{"compound": "4H-SiC", "space_group": "P63mc", "system": "Ru on C's site, 4H polytype, quasi-cubic (k) C site, neutral, averaged over directions", "method": "HSE06 (partly with r2SCAN force constants) + T-matrix and Boltzmann transport", "remark": "the same calculation in r2SCAN missed its lab check; from a small supercell, whose images affect the defect strongly; rough, as it relaxed to another structure than r2SCAN's; that move may be an artifact of one k-point", "kL (300 K, defect conc. 1e17 cm⁻³) [W/m-K]": 466, "κL at room temperature with 1 × 10¹⁸ defects/cm³ [W/m-K]": 427, "κph (T = 300 K, n_def = 1 × 10¹⁹ cm⁻³) [W/m-K]": 306, "κL at room temperature with 1 × 10²⁰ defects/cm³ [W/m-K]": 141}